Computed values

Task: estimate the r2SCAN meta-GGA result for In2Sn (Fm-3m, No. 225) (at the lattice parameters of In2Ge).
Answer: lowest zone-centre optic mode frequency (negative when imaginary) 111.5 cm^-1

Q: What does optPBE-vdW give for Sb4Te3 (R-3m, No. 166) (-2.25% (0001) biaxial strain, out-of-plane dimension fixed)?
A: The energy relative to the unstrained structure is 10.43 meV atom⁻¹ and the average in-plane normal stress (+ tensile, − compressive) is -2.266 GPa.

Q: What does PBEsol+D3(BJ) give for BeCdSnPbP4 (I-4) (remark: doubtful: the gap is so narrow that the bands may be crossed or inverted)?
A: The theoretical minimum vertical band gap is 0.171 eV.

Q: What does HISS give for ordered MnSn0.5Ge0.5 (I4mm, No. 107) (+3% (001) biaxial strain, out-of-plane dimension fixed)?
A: The theoretical electronic band gap is 0.00 eV.